crystal  space group  case  functional  remark  result
La<sub>2</sub>W<sub>19</sub>O<sub>57</sub>  No. 2  -  r2SCAN meta-GGA  -  average volume per atom 13.6 Å³/atom
TiV<sub>2</sub>O<sub>7</sub>  No. 205  -  r2SCAN+U  -  elastic shear modulus 38 GPa; E-modulus 96 GPa
Ba<sub>3</sub>Sc<sub>2</sub>TiO<sub>8</sub>  No. 12  without spin polarization  r2SCAN meta-GGA  -  average volume per atom 14.8 Å³/atom
Ba<sub>2</sub>HfO<sub>4</sub>  No. 55  -  r2SCAN+rVV10  -  bulk modulus B 111 GPa
CaZn<sub>7</sub>Sn<sub>8</sub>As<sub>16</sub>  No. 82  -  r2SCAN meta-GGA  -  average volume per atom 26.1 Å³/atom
MnSc<sub>3</sub>O<sub>6</sub>  No. 148  -  r2SCAN meta-GGA  the magnetic order is undecided  net magnetization 0.40 μB per atom
InSbTe<sub>3</sub>  No. 160  -  r2SCANh  -  average volume per atom 33.3 Å³/atom
TeSeO4  Cc  -  r2SCAN+rVV10  -  formation energy per atom -0.96 eV atom⁻¹